r2SCAN+U+rVV10 run on FeSb₂O(CO₂)F₁₁ (space group No. 1) finished: modulus of rigidity = 9 GPa, E = 22 GPa
r2SCAN+rVV10 run on icosahedral boron arsenide (B₆As) finished: modulus of rigidity = 184 GPa, E = 419 GPa
r²SCAN run on GdAgTi2O6 (space group Pmc21), (010) surface finished: surface formation energy = 1.1 J/m2
r2SCAN+U run on chromium vanadium oxide (CrVO₄) (space group No. 30) finished: density = 4.73 g/cm3, energy relative to competing phases = 33 meV/atom
derived from AMSET without the carriers' screening of phonons (r2SCAN's bands fitted to HSE06's, with spin-orbit coupling), and from the phonons' Boltzmann equation (r2SCAN) run on Ba3Al2Sb4 (space group C2/c), temperature: 300 finished: p-type zT_max at 900 K with κ_lat extrapolated from 300 K = 0.74
r²SCAN run on Ru3Pt3Ga10 (space group P-4n2) finished: V/N = 15 Å³/atom
r²SCAN run on Li₃GeSb₃Te₇ (space group No. 146) finished: magnetic moment per atom = 0.0 μ_B/atom
HSE06+D3 run on IBr (space group No. 63), spin polarisation off finished: calculated E_g = 2.4 eV
r²SCAN run on strontium copper silicide (SrCu₂Si) (space group No. 166) finished: logarithmic moment ω_log of the Eliashberg spectral function at the r2SCAN level = 14.3 meV, λ⟨ω²⟩ (r2SCAN) = 103 meV²
r²SCAN run on intermetallic PrCu₂Ga₃ (space group No. 191) finished: bulk modulus = 99 GPa
r2SCAN+U run on lutetium molybdenum oxide (Lu₂Mo₂O₇) (space group No. 88) finished: modulus of rigidity = 93 GPa, E = 241 GPa
r²SCAN run on Ni2Ge (space group P-62m) finished: modulus of rigidity = 57 GPa, E = 156 GPa
PBE0 run on FeAlBP3O12 (space group P-3) finished: calculated E_g^dir = 5.03 eV, density = 3.10 g/cm3, energy relative to competing phases = 22 meV/atom
r2SCAN+rVV10 run on cesium tin oxide (Cs₂Sn₂O₃) (space group No. 199) finished: magnetic moment per atom = 0.0 μ_B/atom
r2SCAN+U run on magnesium iron palladium oxide (MgFe₂PdO₆) (space group No. 146), (101̄7) slab (remark: may be polar) finished: surface formation energy = 1.4 J/m2
r²SCAN run on strontium tantalum oxide (Sr₃Ta₂O₈) (space group No. 15) finished: modulus of rigidity = 39 GPa, E = 103 GPa